Simulation summary

Task: estimate the r²SCAN result for Be on Al's site next to C on N's site in wurtzite AlN (space group P63mc).
Answer: lowest obtained energy ΔE_min at 3.08 Å defect spacing and charge -2, measured from the closest-pair configuration -0.16 eV, lowest obtained energy ΔE_min at 3.64 Å defect spacing and charge -2, measured from the closest-pair configuration -0.36 eV and lowest obtained energy ΔE_min at 4.37 Å defect spacing and charge -2, measured from the closest-pair configuration -0.45 eV

Q: What does r2SCAN with HSE06 band edges give for a Sr_{Ca} center in double perovskite Sr₂CaWO₆ (space group P2₁/c, monoclinic) (remark: further charges may be stable)?
A: The zero-phonon energy for electron capture at a centre of charge +1 is 3.60 eV, the E_rel (e⁻ capture at q = +1) is 1.47 eV, the average phonon energy for electron capture in charge state +1 is 53 meV, the S (Huang–Rhys, lower bound) for e⁻ capture at q = +1 is 27.8, the classical ΔE_b for nonradiative electron capture at charge +1 is 0.76 eV and the peak emission energy E_em for electron capture at charge +1 (if radiative) is 2.12 eV.

Q: What does r2SCAN+U give for a (0 0 1)-oriented surface of Ruddlesden–Popper Sr₂FeO₃F (top layer F, then Sr, from the bulk band edges)?
A: The IP is 3.9 eV.

Task: estimate the r2SCAN+rVV10 result for C6H4BrHgNO2 (space group C2/c).
Answer: area-normalized exfoliation energy 24.3 meV/Å^2, energy cost per atom of exfoliating a layer 41 meV atom⁻¹, ionization potential (IP) of the isolated layer 5.64 eV and χ (monolayer) 2.47 eV

Q: What does HSE give for a (1 0 0)-oriented surface of BaSnGeO₅ (space group C2/c, monoclinic) (top layer O, then O and BaSnGeO, from the bulk band edges)?
A: The electron affinity is 3.4 eV.

Task: estimate the HSE result for a (0 0 1)-oriented surface of MgMo₂O₇ (magnesium dimolybdate) (space group P2₁/c, monoclinic) (top layer O, then O and MgO₂, from the bulk band edges).
Answer: IP 8.6 eV

Q: What does RPA+ on r2SCAN's orbitals give for He hopping between interstitial positions in zinc blende cadmium telluride (q=0) (remark: this method missed its lab check)?
A: The migration barrier in all three dimensions is 0.40 eV.

Task: estimate the CCSD(T) embedded in RPA+ result for C hopping between interstitial positions in monoclinic zirconia (q=-2) (remark: this method missed its lab check).
Answer: barrier height for (1 0 0) in-plane migration 1.93 eV

Task: estimate the HSE result for an O_{P} center in Cu₂P₇ (space group C2/m, monoclinic) (site 8j at 0.12 0.34 0.17).
Answer: acceptor ionization energy (1-/0) 0.72 eV and (1-/0) acceptor level below the conduction band 0.56 eV

Task: estimate the r2SCAN with HSE06 band edges result for a Cuᵢ center in Cu₃PSe₂S₂ (space group Pmn2₁, orthorhombic).
Answer: N_unpaired (q = +1) 0.00, N_unpaired (q = 0) 1 and N_unpaired (q = -1) 0.00

Task: estimate the r2SCAN+rVV10 with HSE06 band edges result for a F_{S} center in kermesite (antimony oxysulfide) (site 2i at 0.49 0.21 0.81).
Answer: (1-/1+) transition level above the valence band 1.73 eV and (1-/1+) transition level below the conduction band 0.23 eV

Task: estimate the r2SCAN+rVV10 result for a (101̄1)-oriented surface of Pr₃TiSb₅ (space group P6₃/mcm, hexagonal) (top layer a half layer of PrSb, then Sb).
Answer: half the trace of the surface stress tensor (tensile positive) 0.7 N/m

Task: estimate the r²SCAN result for a random mixed crystal of (Nb₀.₈₇₅Mo₀.₁₂₅)₂O₅ (space group C2/c, monoclinic).
Answer: average sphere-integrated spin moment magnitude per Mo atom 0.38 Bohr magnetons

Q: What does r2SCAN with HSE06 band edges give for Dy on Cd's site in MgCdSi2P4 (space group I-4) (in the growth that favours it most)?
A: The E_form (E_F at midgap) is 1.41 eV.

Q: What does r²SCAN give for a (1 1 0)-oriented surface of Ca₂Ga₂O₅ (space group Ima2, orthorhombic) (top layer a half layer of Ga, then CaO, from the bulk band edges)?
A: The electron affinity is 2.6 eV.

Q: What does r2SCAN+rVV10 with HSE06 band edges give for As on Te's site in hexagonal GaTe (space group P63/mmc) (in the growth that favours it most)?
A: The E_form (E_F at midgap) is 0.42 eV.

Q: What does r2SCAN with HSE06 band edges give for a Mg_{Sc} center in Sc₂TeO₆ (scandium tellurate) (space group P4₂/mnm, tetragonal) (remark: further charges may be stable)?
A: The zero-phonon energy for electron capture at a centre of charge 0 is 3.54 eV, the E_rel (e⁻ capture at q = 0) is 1.23 eV, the average phonon energy for electron capture in charge state 0 is 57 meV, the S (Huang–Rhys, lower bound) for e⁻ capture at q = 0 is 21.4, the classical ΔE_b for nonradiative electron capture at charge 0 is 1.09 eV and the peak emission energy E_em for electron capture at charge 0 (if radiative) is 2.31 eV.

Task: estimate the r2SCAN+rVV10 result for a random alloy of CuAl0.25Ga0.75Te2 (space group I-42d).
Answer: energy of mixing 0.4 meV atom⁻¹, mixing enthalpy interaction parameter 0.008 eV per shared site, crystal density 5.82 g/cm^3 and (V − V_Vegard)/V_Vegard 0.0 %

Q: What does r2SCAN+rVV10 give for the (331) surface of cubic K2PtBr6 (space group Fm-3m) (ending in 2 Br (out of KBr3) over KBr (out of KBr3) and Pt)?
A: The surface energy per unit area is 0.2 J/m2.

Q: What does r²SCAN give for a (0 0 1)-oriented surface of TbFe₂Si₂ (space group I4/mmm, tetragonal) (top layer Si, then 2 Fe and, on the other side, top layer Tb, then Si)?
A: The avg. surface energy γ_s is 2.00 J/m2 and the azimuthally averaged mean surface stress (tensile > 0) is 0.6 N/m.

Task: estimate the r²SCAN result for a (0 0 1)-oriented surface of BaCa(O₂)₂ (space group P1̄, triclinic) (top layer a half layer of O, then Ba, from the bulk band edges).
Answer: electron affinity 0.3 eV

Task: estimate the HSE result for an O_{F} center in Al₂Sn(BO₃)₂F₂ (space group I4₁/amd, tetragonal) (remark: further charges may be stable).
Answer: acceptor ionization energy (1-/0) 1.49 eV and (1-/0) acceptor level below the conduction band 3.84 eV

Task: estimate the r2SCAN with HSE06 band edges result for Cu on Nb's site in CuNbO3 (space group C2/m) (site 4h at 0 0.2 0.5) (remark: further charges may be stable).
Answer: N_unpaired (q = -2) 0.00 and N_unpaired (q = -3) 1

Task: estimate the r2SCAN with HSE06 band edges result for an Oᵢ center in orthorhombic calcium titanate (space group Pnma, orthorhombic) (remark: By its imaginary polar vibration the perfect crystal would distort at 0 K, and these numbers are for the undistorted form).
Answer: (1+/2+) double donor level above the valence band 0.90 eV, (1+/2+) double donor level below the conduction band 3.02 eV, (0/1+) donor level above the valence band 1.01 eV, donor ionization energy (0/1+) 2.91 eV, (2-/0) transition level above the valence band 2.62 eV and (2-/0) transition level below the conduction band 1.30 eV

Q: What does r2SCAN+rVV10 with HSE06 band edges give for Ho on In's site in In2AsP (space group I-42d) (in the growth that favours it most)?
A: The E_form (E_F at midgap) is 1.69 eV.

Q: What does HSE give for a (0 1 0)-oriented surface of Ba₅Nb₂O₁₀ (space group Cmc2₁, orthorhombic) (top layer a half layer of Ba, then a half layer of Ba and O, from the bulk band edges)?
A: The IP is 4.8 eV.

Task: estimate the r2SCAN+rVV10 result for a (0 1 0)-oriented surface of SrLa₃Te₄ (space group Cmmm, orthorhombic) (top layer SrLaTe₂, then La₂Te₂ and, on the other side, top layer La₂Te₂, then SrLaTe₂).
Answer: avg. surface energy γ_s 0.57 J/m2 and azimuthally averaged mean surface stress (tensile > 0) 0.8 N/m

Task: estimate the r²SCAN result for a (1 1 1)-oriented surface of Ru₂NbIn (space group Fm3̄m, cubic) (top layer a half layer of Ru, then Nb).
Answer: E_vac − E_F 4.0 eV

Q: What does HSE give for a C_{As} center in ZnInGeAs₃ (space group Cm, monoclinic) (site 2a at 0.51 0 0.23)?
A: The acceptor ionization energy (1-/0) is 0.04 eV and the (1-/0) acceptor level below the conduction band is 0.26 eV.

Q: What does r²SCAN give for the V_{Y}–F_{O} pair in cubic yttrium oxide (space group Ia3̄, cubic) (remark: at or just beyond a band edge in HSE06)?
A: The (4-/2-) transition level above the valence band is 5.19 eV.

Task: estimate the r²SCAN result for a (1 1 1)-oriented surface of VW₂Al (space group Ama2, orthorhombic) (top layer a half layer of Al, then 2 W).
Answer: E_vac − E_F 4.6 eV

Task: estimate the r2SCAN+rVV10 result for Hg(PF6)Br (space group P1).
Answer: volume 15 A^3/atom